Computed values

* amorphous In-Ga-Zn oxide (In:Ga:Zn = 2:1:3), O atom (neighbours Zn at 1.90 Å (which has 2 O), Zn at 1.96 Å (4 O), Zn at 2.03 Å (5 O), Zn at 2.08 Å (4 O); 2.83 Å from the defect) at an O vacancy (charge 0; the missing O was bonded to 1 In and 2 Zn; nearest metals Zn at 1.2 Å, In at 1.8 Å, Zn at 2.5 Å, Zn at 3.3 Å and Zn at 3.3 Å), 1 eV broadening, energy scale calibrated to ZnO's measured peak: LAK with a full core hole on r2SCAN geometries (remark: such values missed their lab check; a learned potential made the glass) photon energy at which the O K-edge absorption cross section first reaches 0.25 Mb 531.94 eV, centroid energy of the O K-edge absorption spectrum between 528 and 548 eV 538.30 eV, energy position of peak 1 of 2 in the O K-edge X-ray absorption near-edge structure 534.6 eV, O K-edge NEXAFS peak energy (2nd peak out of 2) 536.6 eV
* CH3C(a) → CH3(a) + C(a), NiAl(100), Al termination: rev-vdW-DF2 (remark: not checked against measurements) reaction energy at infinite separation of the adsorbed species -0.61 eV
* polar orthorhombic (Pca21) HfO2 with Si on 3.12% of the cation sites and Sn on 3.12% of the cation sites, stress-free, one quasi-random Hf30SiSnO64 cell, uniform polarization reversal with the polar and spacer layers swapping roles: DFT-PBEsol (remark: the same calculation in r2SCAN+rVV10 missed its lab check; another path to the same state is lower; real films switch at far lower fields) ideal coercive field from the steepest point of the switching energy profile, forward 11.5 MV/cm, intrinsic coercive field from the maximum slope of the switching path, backward 10.5 MV/cm
* the gas-phase dissociative ionization e⁻ + SiF3(hmds) → SiF3 + hmds⁺ (rearranged) + 2 e⁻, hmds: bis(trimethylsilyl)amido: ωB97M-V//ωB97X-D3(BJ) (remark: not checked against measurements) thermochemical reaction threshold ΔE(0 K) 11.01 eV
* amorphous In-Zn oxide (In:Zn = 5:1), O atom (bonded to 4 In at 2.18 to 2.31 Å), defect-free, quenched sample 4: DFT-r2SCAN (remark: such values missed their lab check; a learned potential made the glass) ¹⁷O quadrupole coupling constant (C_Q) -0.96 MHz, EFG asymmetry parameter η 0.70
* amorphous indium-zinc oxide (1:1 In:Zn), O atom (neighbours Zn at 1.93 Å (which has 4 O), Zn at 2.04 Å (4 O), In at 2.21 Å (5 O), In at 2.47 Å (6 O); 2.46 Å from the defect) at an O vacancy (charge 0; the missing O was bonded to 2 In and 2 Zn; nearest metals Zn at 1.7 Å, In at 1.8 Å, In at 2.1 Å, Zn at 2.3 Å and Zn at 3.0 Å), 1 eV line broadening, absolute energy scale set by the measured peak of ZnO: r2SCAN with a full core hole (remark: such values missed their lab check; a learned potential made the glass) photon energy at which the O K-edge absorption cross section first reaches 0.25 Mb 531.59 eV, centroid energy of the O K-edge absorption spectrum between 528 and 548 eV 537.97 eV, energy position of peak 1 of 2 in the O K-edge X-ray absorption near-edge structure 533.0 eV, O K-edge NEXAFS peak energy (2nd peak out of 2) 538.0 eV
* amorphous In-Ga-Zn oxide (In:Ga:Zn = 4:2:3), O atom (neighbours Ga at 1.84 Å (which has 3 O), In at 2.17 Å (6 O), In at 2.19 Å (6 O), Zn at 2.49 Å (5 O); 2.72 Å from the defect) at an O vacancy holding one H (charge 0; as H on metal; the missing O was bonded to 1 In, 1 Ga and 2 Zn; nearest metals Zn at 1.8 Å, Ga at 1.9 Å, Zn at 2.1 Å, In at 2.6 Å and Zn at 3.3 Å): DFT-r2SCAN (remark: not checked against measurements; a learned potential made the glass; it may ionize in a larger cell; this form is never the stable one in HSE06) isotropic hyperfine interaction constant of the ¹⁷O nucleus -72.8 MHz, principal value of A(¹⁷O) with the smallest magnitude -65.3 MHz, ¹⁷O hyperfine tensor eigenvalue of second-largest magnitude -65.5 MHz, largest-magnitude principal value of the ¹⁷O hyperfine tensor -87.4 MHz
* bare rutile TiO2(110), ordered monolayer of the phosphonic acid C18H39O3P (R-PO(OH)2 → RPO3H* + H*, R = octadecyl, H* on a surface anion): optB88-vdW on rev-vdW-DF2 geometries (remark: not checked against measurements; sensitive to the slab's thickness; a small difference, which magnifies errors; at one density or more, not every molecule is bonded to the surface; at one density or more, protons moved, so the layer isn't quite the equation's product) differential reaction energy per molecule from 3.49 to 5.23 molecules/nm² (negative = favorable) -3.0 eV
* amorphous In-Ga oxide (In:Ga = 1:2), O atom (bonded to 3 Ga at 1.88 to 1.91 Å), defect-free, quenched sample 4: DFT-r2SCAN (remark: such values missed their lab check; a learned potential made the glass) ¹⁷O quadrupole coupling constant (C_Q) 6.18 MHz, EFG asymmetry parameter η 0.25
* Al(CH3) adsorbed on Al-terminated γ-TiAl(110) precovered with 15.3 Al per nm², 1.37 nm² cell: rev-vdW-DF2 net Bader charge of the adsorbate 0.06 e, Δφ on adsorption 0.02 eV, upper end of the adsorbate's harmonic vibrational spectrum 3012 cm-1
* Ge(100)-(2×1) surface made up of H–Ge–Ge–SH dimers with all SH groups on one side of the row, band of the torsion of CH3 bonded to N (mixed with the skeletal bend at Hf bonded to three N and S; 2 modes per cell) at the reacting site after the step S-H* + Hf(NMe2)4 → S-Hf(NMe2)3* + HNMe2, lateral cell size 1.3 nm²: rev-vdW-DF2 (remark: not checked against measurements; the product may have lower forms) integrated IR absorption intensity per cell, polarised along the surface normal 0.4 km/mol
* amorphous In-Zn oxide (In:Zn = 1:3), Zn atom (bonded to 4 O; 3.19 Å from the defect) at an O vacancy holding one H (charge -1; as H on metal; the missing O was bonded to 1 In and 3 Zn; nearest metals Zn at 1.3 Å, In at 2.0 Å, Zn at 2.1 Å, Zn at 2.3 Å and Zn at 3.1 Å): DFT-r2SCAN (remark: not checked against measurements; a learned potential made the glass; it may ionize in a larger cell; metals trap two of the electrons, and in HSE06 such forms are almost never as stable as charge +1; without the cell's charged background, about 0.2 eV higher per unit of positive charge; with the core hole its sign may differ) initial-state zinc 1s core-electron binding energy minus its mean value in the film without defects 0.01 eV, change in the atom's initial-state Zn 1s binding energy on introducing the defect 0.05 eV
* product complex of the gas-phase ligand exchange Ni(CH2CHCH2)Cp + Al(N(CH3)2)3 → Ni(N(CH3)2)Cp + Al(CH2CHCH2)(N(CH3)2)2, S = 0: ωB97X-D3(BJ) Ni-C bond length (bond that breaks during the reaction) 3.74 Å, Ni–C Mayer BO (bond cleaved in the reaction) 0.00, Al-N bond length (bond that breaks during the reaction) 1.92 Å, Al–N Mayer BO (bond cleaved in the reaction) 0.70, distance between the Ni and N atoms that become bonded in the reaction 1.95 Å, Mayer bond order of the Ni–N bond formed in the reaction 0.56
* reaction Ru(CH2CHCHCH2)(PhEt)* → Ru(CH2CHCCH2)(PhEt)* + H* on Ru(10-15) precovered with 11.8 H per nm², 1.69 nm² cell, PhEt: ethylbenzene: harmonic transition-state theory on r2SCAN+rVV10//rev-vdW-DF2 (remark: the same calculation in rev-vdW-DF2 missed its lab check on clean surfaces' barriers; an adsorbate's ring lies on the surface, and has nearly left its metal; may be too fast, as any rise to the separated fragments isn't counted) log10 of the forward rate coefficient in s⁻¹ at 200 °C 5.9, log10 of the forward rate coefficient in s⁻¹ at 300 °C 7.2, log10 of the forward rate coefficient in s⁻¹ at 400 °C 8.1
* amorphous gallium-zinc oxide (1:1 Ga:Zn), Zn atom (with a share of the trapped electrons; neighbours O at 1.97, 1.99 and 2.05 Å; nearest metal Ga at 2.34 Å; 2.59 Å from the defect) at interstitial H (charge -1; as a hydroxyl; nearest metals Zn at 2.5 Å, Zn at 2.6 Å, Zn at 3.0 Å, Ga at 3.0 Å and Zn at 3.2 Å): HSE06 on r2SCAN geometries (remark: such values missed their lab check; a learned potential made the glass; metals trap two of the electrons) ⁶⁷Zn C_Q -29.4 MHz, EFG asymmetry parameter η 0.37
* cubic diamond (carbon), Ag on a lattice site, charge +1, spin 1, about C3v symmetry, nucleus: C with 4 C at 1.51 to 1.56 Å and 1 Ag at 2.50 Å, 1.51 Å from the atom with the most spin, mean of 3 alike: DFT-HSE06 smallest-magnitude principal value of the ¹³C hyperfine tensor -7.15 MHz, principal ¹³C hyperfine coupling constant of intermediate magnitude -8.63 MHz, largest-magnitude principal value of the ¹³C hyperfine tensor -9.48 MHz, core-polarization contribution to the ¹³C isotropic hyperfine coupling constant 0.63 MHz
* bare cubic TaN(100), distorted, C atom (bonded to H, 2 C and Zr; one of 5 alike) of intact adsorbed ZrCp(NMe2)3, coverage 0.65 per nm²: r2SCAN ΔSCF on r2SCAN+rVV10 geometries (remark: its lab check passed, but had no case like this; the thin slab distorts; the surface is metastable, as it has a lower form; the slab is probably too thin, so it may be 0.4 eV off; the hole is probably overscreened in this small cell; a charge-transfer final state, so the main line may lie higher) C 1s core-level binding energy relative to EF (calibrated against one experimental peak) 285.40 eV
* reactant complex for gas-phase abstraction from InF3 by GeH3 to give InF2 and GeH3F, S = 1/2: ωB97X-D3(BJ) S − ΣS(free reactants) at 298 K, 1 bar -113.5 J/(mol K), In–Ge bond length (additional bond between the reactants) 2.83 Å, bond order (Mayer) of the additional In···Ge bonding interaction between the reactants 0.40, overall charge on the first reactant's atoms by Hirshfeld (stockholder) partitioning -0.30 e, spin density summed over the first reactant's atoms 0.35
* 4H-carborundum, complex formed by a Mg substitutional on Si and a C-on-Si antisite, 4H polytype, charge 0, spin 1, on the hexagonal site of Si and the quasi-cubic site of Si, about C1 symmetry, nucleus: C with 3 Si at 1.85 to 1.86 Å, with the most spin: r2SCAN on HSE06 geometries (remark: the ground state is unsure; in a test radical the isotropic part was over 25% off the all-electron value) isotropic ¹³C hyperfine coupling constant 73.9 MHz, ¹³C anisotropic hyperfine parameter b (A∥ = a + 2b) 30.5 MHz
* [Sn(C6H4O2)2]2− in water, seesaw, singlet, ligand bound by 4 phenolic O; ligand, in any protonation state: catecholate: ωB97M-V/SMD//B3LYP-D4 with 12 explicit outer waters intrinsic atomic orbital charge summed over the explicit outer waters -0.58 e
* alpha-Al2O3 [R-3c], interstitial Ni, charge +2, spin 1, about S6 symmetry, nucleus: O with 4 Al at 1.90 to 2.08 Å and 1 Ni at 1.97 Å, 1.97 Å from the atom with the most spin, mean of 6 alike: r2SCAN on HSE06 geometries (remark: in a test radical the isotropic part was over 25% off the all-electron value) ¹⁷O A_iso -22.5 MHz, anisotropic ¹⁷O hyperfine coupling constant b (A∥ = a + 2b) -7.46 MHz
* interstitial O atom in the vicinity of the a-HfO2/a-SiO2 interface, 4.0 Å deep in the amorphous SiO2 measured from interface #1, number of bonds: 2 to O for charge +2 e, 3 to Hf for charge -2 e: DFT-HSE06 (remark: one site in one model; its depth differs with its charge) net magnetic moment (spin only) in charge state +2 0.00 μ_B, shortest bond length of the O atom, to O, charge state +2 1.417 Å, IAO charge of the O atom, charge state +2 0.03 e
* cubic titanium(IV) carbide [Fm-3m], He hopping between interstitial positions, in its equilibrium configuration He kicks out a host C atom and occupies its site: RPBE on rescaled r2SCAN geometries (remark: not checked against measurements; reaching this path from the most stable site may cost more) migration barrier for 3D diffusion without ZPE correction 1.47 eV, energy barrier to diffusion in 3D with zero-point vibrational energy from r2SCAN 1.51 eV
* BBr2OH + H2O → BBr(OH)2 + HBr (gas-phase protonolysis): r2SCAN-D4//ωB97X-D3(BJ) ΔH of reaction at 298 K -64.6 kJ/mol
* Rh thermal ALD on Rh(111) (precursor: Rh(C5H4Et)(CO)2, reactant: (CH3)2NNH2), doses: 10 Pa for 2 s then 100 Pa for 10 s, with 5 s purges: a mean-field microkinetic model on optB88-vdW//rev-vdW-DF2 (worse than guessing on published processes) (remark: this model missed its lab check; the model has no sink for the precursor's carbon, so any that stays limits growth; self-limited growth, with solid C favoured; not yet steady) net growth per cycle (GPC) of Rh at 300 °C 1.1 atoms/nm²
* amorphous gallium-zinc oxide (1:5 Ga:Zn), H on metal at an O vacancy holding one H (charge -1; with two electrons trapped on metals): LAK on r2SCAN geometries (remark: such values missed their lab check, which had only other elements; a learned potential made the glass; some sites may ionize in a larger cell; some sites aren't minima in HSE06; most sites are probably less stable than at charge +1) ²H nuclear quadrupole coupling constant C_Q (mean absolute value, 25 sites) 0.056 MHz, lower end of the range of ²H C_Q magnitudes at 25 sites 0.030 MHz, max. absolute ²H QCC (C_Q, 25 sites) 0.099 MHz, site-to-site variation in the absolute ²H quadrupole coupling constant C_Q (1σ, 25 sites) 0.018 MHz, average of abs(C_Q) for hydrogen-2 over the 5 sites where it is bound to 1 Ga and 1 Zn 0.073 MHz, size of the quadrupole coupling C_Q of ²H, mean over the 12 sites where it's bonded to 2 Zn 0.056 MHz
* adsorbed CH2NH on the Al-terminated ZrAl3(110) slab in the D0₂₃ structure: RPBE//rev-vdW-DF2 (remark: the same calculation in rev-vdW-DF2 missed its lab check on binding energies) Gibbs adsorption energy within the harmonic approximation at 200 °C and 10 Pa 0.26 eV, Gibbs adsorption energy within the harmonic approximation at 300 °C and 10 Pa 0.53 eV, Gibbs adsorption energy within the harmonic approximation at 400 °C and 10 Pa 0.80 eV
* amorphous indium-zinc oxide (1:5 In:Zn), Zn atom (bonded to 4 O; 3.95 Å from the defect) at an O vacancy holding one H (charge +1; as H on metal; the missing O was bonded to 4 Zn; nearest metals Zn at 1.9 Å, Zn at 2.0 Å, Zn at 2.1 Å, Zn at 3.1 Å and Zn at 3.1 Å): DFT-r2SCAN (remark: such values missed their lab check; a learned potential made the glass) ⁶⁷Zn C_Q 23.3 MHz, EFG asymmetry parameter η 0.58
* gaseous SiH2(PH3), name: dihydrido(phosphine)silicon: CCSD(T)//ωB97X-D3(BJ) (remark: not checked against measurements) AEA to a weakly bound anionic complex of fragments 0.27 eV, vertical detachment energy (VDE) of the anion as a loosely bound fragment complex 1.15 eV
* clean Mo(110), surface Mo atom (bonded to 10 Mo, and to Ru of the adsorbate; 0.1 Å above the adsorbate-free surface's top heavy atom; one of 3 alike) beside intact adsorbed Ru(EtCp)2, surface coverage 0.89 nm⁻²: PBEsol ΔSCF on r2SCAN+rVV10 geometries (remark: its lab check passed, but had no case like this; partly dissociated, with a bond stretched by over 18%) Mo 3d5/2 core-level binding energy relative to EF (calibrated against one experimental peak) 227.73 eV, ΔEB(Mo 3d5/2) relative to the substrate line -0.17 eV
* SiCl4 + HBr → SiBrCl3 + HCl (gas-phase protonolysis): r2SCAN-D4//ωB97X-D3(BJ) (remark: the same calculation in ωB97M-V missed its lab check on activation energies) H(TS) − H(separated reactants) at 298 K on the singlet (S = 0) surface 153.0 kJ/mol
* reactant complex of the gas-phase silylation Cu(dmap)2 + SiH2Cl2 → Cu(SiHCl2)(dmap) + Hdmap, doublet; Hdmap: 1-dimethylamino-2-propanol, dmap: 1-dimethylamino-2-propoxide: ωB97X-D3(BJ) spin density summed over the first reactant's atoms 0.99